DFT results

Task: estimate the HISS result for the (100) surface plane of potassium manganese iodide K2MnI5 (I4mm) (12.5 Å film).
Answer: theoretical E_gap 0.74 eV

Q: What does DFT (PBEsol) give for Zn substituting for Cr (site 2 of 2) in rhodium chromium sulfide RhCr3S6 (R-3) (1 in 9)?
A: The cell parameter a is 5.806 angstrom, the unit-cell edge length c is 16.44 angstrom, the avg. dopant–NN distance (6 neighbors) is 2.455 angstrom and the ΔV/V (per-atom volumes) is 0.479 %.

Q: What does DFT (PBEsol) give for intermetallic Nb4VRu (Cmmm)?
A: The spectral reflectance at 589 nm is 66.63 %, the refractive index at 589 nm is 2.765, the optical constant k at λ = 589 nm is 4.355, the refractive index at 193 nm is 0.956 and the optical constant k at λ = 193 nm is 2.670.

Q: What does DFT (r2SCAN) give for Ag4Hg2SiGeS8 (Pm)?
A: The hole effective mass (harmonic mean over directions) is 0.932 m_0, the median of the energy distribution of optical transitions is 5.302 eV and the ΔE_mix vs. Pmn21 Ag2HgSiS4 and Pmn21 Ag2HgGeS4 is 0.451 meV/atom.

Task: estimate the DFT (PBEsol) result for the (100) surface plane of Ti3Pt3Ge2Si (Imm2) (8.3 Å film).
Answer: specific surface energy 2.20 J/m2

Task: estimate the MS0 result for the (001) surface plane of barium tin sulfide BaSnS3 (Pnma) (21.8 Å film).
Answer: theoretical E_gap 1.45 eV

Q: What does DFT (PBEsol) give for the (110) surface of Ta3MoN4 (P2/m) (10.0 Å film)?
A: The theoretical E_gap is 0.00 eV.

Task: estimate the DFT (PBEsol) result for the (10-10) surface plane of intermetallic Pt2PdSn6 (P-3m1) (15.7 Å film).
Answer: average distance from each atom to its closest neighbor 2.735 angstrom, distance between the top and bottom atomic planes of the slab 14.39 angstrom and min. internuclear distance 2.612 angstrom

Q: What does SCAN+rVV10 give for a neutral Hf vacancy (site 2 of 4) in Hf4ZrSe5Te5 (P3m1) (45-atom cell, from the pure elements) (remark: doubtful: it includes the strain energy of another functional's geometry)?
A: The E_f is 4.57 eV.

Task: estimate the MS-PBEl result for Bi substituting for Te in Sc2Se2Te (Immm) (1 in 9) (remark: doubtful: it includes the strain energy of another functional's geometry).
Answer: substitutional energy 2.12 eV

Task: estimate the MGGAC result for Re substituting for In in wolframite-type InVO4 (P2/c) (1 in 4).
Answer: total magnetic moment per cell 3.991 μ_B and maximum spin magnetic moment on a single atom 1.844 μ_B

Q: What does DFT (r2SCAN) give for O substituting for F (next to 1 Fe and 2 Mg) in magnesium iron fluoride MgFeF4 (C2/c) (1 in 16)?
A: The substitutional energy is 1.53 eV.

Q: What does PBEsol+D3(BJ) give for the (10-10) surface plane of LiSbF6 (R-3) (4.5 Å film) (remark: doubtful: it includes the strain energy of another functional's geometry)?
A: The specific surface energy is 1.48 J/m2.

Q: What does r2SCAN+rVV10 give for As substituting for O (next to 4 La) in lanthanum zirconium oxide La2Zr2O7 (Fd-3m) (1 in 28)?
A: The total magnetic moment per cell is 1 μ_B and the maximum spin magnetic moment on a single atom is 0.484 μ_B.

Task: estimate the DFT (PBEsol) result for Ge substituting for Sb in Ti2SbS (R3m) (1 in 16).
Answer: electronic density of states near the Fermi level (within about 0.4 eV) 0.646 states/eV per atom

Q: What does DFT (r2SCAN) give for intermetallic Ba6Sr5CaMg4 (C2/m)?
A: The atomic volume is 49.5 Å3/atom.

Q: What does DFT (r2SCAN) give for a neutral native Fr interstitial in FrAt (Pm-3m) (32-atom cell) (remark: doubtful)?
A: The total magnetic moment per cell is 0.248 μ_B and the maximum spin magnetic moment on a single atom is 0.008 μ_B.

Task: estimate the GFN1-xTB (tight binding) result for Ti4O5 (I4/m).
Answer: electronic density of states near the Fermi level (within about 0.4 eV) 2.186 states/eV per atom

Task: estimate the HISS result for the (100) surface of Hg3Zn2Te5 (C2) (10.0 Å film).
Answer: theoretical direct band gap 2.296 eV

Q: What does DFT (r2SCAN) give for Ca substituting for Y in yttrium rhodium germanide Y2Rh3Ge (R-3m) (1 in 8)?
A: The substitutional energy is 0.69 eV.

Q: What does r2SCAN+D3(BJ) give for neutral antisite Ga on the Se sublattice (site 3 of 3) in ordered GaSe0.75S0.25 (P-6m2) (48-atom cell)?
A: The mean outward relaxation of the nearest neighbours around the defect is 0.105 angstrom and the maximum change in position of a host atom is 0.172 angstrom.

Q: What does vdW-DF3-opt1 give for the (010) surface plane of nickel aluminum phosphide Ni2AlP (P21/c) (8.2 Å film)?
A: The electronic density of states near the Fermi level (within about 0.2 eV) is 0.529 states/eV per atom.

Task: estimate the DFT (r2SCAN) result for a neutral B interstitial in ScPtGa (P-6m2) (36-atom cell, from the pure elements) (remark: doubtful: the cells may differ in a second way, such as a distortion that only some of them made, so their differences needn't come from the stated change).
Answer: E_f -0.13 eV

Q: What does hybrid DFT (HSE06) give for ordered Cd0.75Zn0.25Te (Cm)?
A: The hole effective mass (harmonic mean over directions) is 0.281 m_0.

Task: estimate the SCAN+rVV10 result for intermetallic Ag3Cu4 (R3).
Answer: electronic density of states near the Fermi level (within about 0.4 eV) 0.273 states/eV per atom

Q: What does SOGGA give for Fe substituting for Mn in sodium manganese tin oxide Na2MnSnO4 (P2/m) (1 in 4) (remark: doubtful: it includes the strain energy of another functional's geometry)?
A: The substitutional energy is 0.90 eV.

Task: estimate the DFT (PBEsol) result for the (010) surface plane of intermetallic CoPt2Ni3 (Cm) (7.9 Å film).
Answer: electronic density of states near the Fermi level (within about 0.2 eV) 1.395 states/eV per atom, degree of spin polarisation around E_F -70.69 % and maximum spin magnetic moment on a single atom 2.065 μ_B

Q: What does r2SCAN+rVV10 give for Cu substituting for Ni in ScNi2B (P3212) (1 in 18)?
A: The theoretical gap between the highest occupied and lowest unoccupied levels is 0.000 eV.

Q: What does r2SCAN+rVV10 give for ThOPo (P4/nmm)?
A: The theoretical direct band gap is 0.845 eV.

Task: estimate the DFT (r2SCAN) result for a neutral Ge vacancy in Sr2SnGe2 (P4/mbm) (30-atom cell, from the pure elements).
Answer: E_f 0.61 eV

Task: estimate the optB86b-vdW result for a neutral Ir vacancy in strontium calcium iridium silicide SrCaIr2Si2 (P4mm) (24-atom cell).
Answer: electronic density of states near the Fermi level (within about 0.4 eV) 0.518 states/eV per atom

Q: What does DFT (PBEsol) give for Pb2SnS2Se (P-3m1) (remark: without LO-TO splitting)?
A: The highest Γ-point phonon frequency is 223 cm-1.